* CoTe2 (P-3m1), r2SCAN structure: HSE06 (remark: without dispersion, so weakly bound layers or chains may lie too far apart) ballistic conductance per area (across the (0001) plane) 0.339 ×10¹⁵ S/m², ballistic conductance per area (across the (10-10) plane) 0.532 ×10¹⁵ S/m², ballistic conductance per area (across the (11-20) plane) 0.527 ×10¹⁵ S/m², ballistic conductance per area (across the (10-11) plane) 0.470 ×10¹⁵ S/m²
* substitutional fluorine impurity (F_O) in amorphous Ga2O3, at an O site originally bonded to Ga at 1.82 Å, Ga at 1.84 Å, Ga at 1.89 Å: HSE06 (relaxed in HSE06) (remark: a learned potential made the glass; not checked against measurements; one site in one model) reaction energy of filling the O vacancy (negative if favourable) (from ½F2, charge 0 when empty and +1 when filled, Fermi level at the conduction band minimum) -3.38 eV, reaction energy of filling the O vacancy (negative if favourable) (from ½F2, charge +2 when empty and +1 when filled, Fermi level at the conduction band minimum) -4.70 eV
* bond-breaking step that turns adsorbed CH2OH into adsorbed HCHO plus hydrogen adatom on Al/Ir-terminated IrAl(110): optB88-vdW//rev-vdW-DF2 (remark: not checked against measurements) reaction energy (each species adsorbed separately) -0.34 eV
* CHCHC(ads) → CCHC(ads) + H(ads) on Al-terminated Al3Ta(110): r2SCAN+rVV10//rev-vdW-DF2 (remark: the same calculation in rev-vdW-DF2 missed its lab check; a much lower path may exist) activation barrier from the adsorbed reactant 1.38 eV
* Si solute at the Σ13(320)[001] symmetric tilt grain boundary of fcc Cu, substituting for Cu, 4.34 solute atoms per nm²: r2SCAN + Landauer transport (remark: this method missed its lab check on pure metals' clean boundaries; may not be converged) specific resistance added to the clean boundary's 0.214 fΩ m², specific resistance 0.331 fΩ m², mean electron reflection probability 27.8 %, Landauer conductance per area 0.8405 ×10¹⁵ S/m²
* F⁻-assisted hydrolysis of the Si–O bond in Si(OH)2F-OSiH3 (SiO2 cluster model) in aqueous solution, 3 further explicit waters, etchant at 1 mol/L, associative path: ωB97M-V/SMD//B3LYP-D4 (remark: this method missed its lab check) gas-phase electronic part of the Gibbs energy barrier at 25 °C -28.4 kJ/mol, continuum solvation part of the Gibbs energy barrier at 25 °C 6.0 kJ/mol, zero-point part of the Gibbs energy barrier at 25 °C 4.2 kJ/mol, thermal enthalpy part of the Gibbs energy barrier at 25 °C -2.9 kJ/mol, entropic (-TΔS) part of the Gibbs energy barrier at 25 °C 60.3 kJ/mol
* hydroxylated (-111) face of monoclinic-phase ZrO2 bearing 4.5 bridging OH groups per square nanometer, O atom (in C9H17N2O3Zr; bonded to O and C; one of 2 alike) of the adsorbed product of the step O-Zr(C5H5)(NMe2)2* + O3 → O-Zr(NMe2)2(C5H5O3)* (earlier: ZrCp(NMe2)3 binds at O-H and loses NMe2 as HNMe2), coverage 0.75 per nm²: r2SCAN on r2SCAN+rVV10 geometries (remark: the product may have lower forms; less sure, as electrons probably drifted into a level that the hole pulls down) Bader charge of O (with the core hole, counting its charge) -0.29 e, adsorbate's gain of Bader electrons with the core hole (which overstates the charge transfer) 0.16
* wurtzite cadmium sulfide (P6_3mc), Hf substitutional on Cd (HfCd), in the growth that favours it most, with chemical potentials relative to the elements of -2.27 eV for Hf and 0 eV for Cd: r2SCAN+rVV10 with HSE06 band edges (remark: not checked against measurements) formation energy with Fermi level at valence band top (charge +2) -1.97 eV, formation energy with Fermi level in mid gap 0.26 eV
* Ta2N (ditantalum nitride) (P-31m), solute Sn atoms, rich limits set by the pure elements or spontaneous vacancies, ignoring other compounds: optB86b-vdW on r2SCAN geometries (remark: the same calculation in r2SCAN missed its lab check; this route is in doubt) equilibrium activation energy of diffusion by Ta vacancies, from its most stable site (Ta-rich) 5.93 eV, equilibrium activation energy of diffusion by Ta vacancies, from its most stable site (N-rich) 4.39 eV
* N dopant at the O site of amorphous In-Zn-O with cation ratio In:Zn = 5:1, at an O site originally bonded to In at 2.06 Å, In at 2.13 Å, In at 2.24 Å: HSE06 (remark: a learned potential made the glass; not checked against measurements, and a related check on crystals missed; a single hole may be bound too weakly; one site in one model; includes a lasting rearrangement of the glass) effective correlation energy U -0.09 eV
* gas-phase dissociative ionization e⁻ + RuCpCl → RuCp⁺ + Cl + 2 e⁻: CCSD(T)//ωB97X-D3(BJ) (remark: not checked against measurements; some of this molecule's thresholds have a large triples correction) thermochemical threshold energy at 0 K 10.72 eV
* the gas-phase reaction Co(acac)(cod) + NH3 → Co(NH2)(cod) + Hacac, acac: acetylacetonato, cod: 1,5-cyclooctadiene: ωB97M(2)//PBE0-D3(BJ) (remark: not checked against measurements; a ground state's spin is unsure) reaction enthalpy at 298 K 151.1 kJ/mol